Computed values

## CdZnSSe in P-4m2, Cu substituting for Zn (next to 4 S), 1 in 8
r2SCAN results
a-axis lattice constant: 4.077 Å
length of lattice vector c: 11.48 Å
average distance from the dopant site to its 4 nearest neighbors: 2.328 Å
relative change in volume per atom: -0.562 %

## L12 YTl3
r2SCAN results
density of states within about 0.4 eV of the Fermi energy: 0.449 states/eV per atom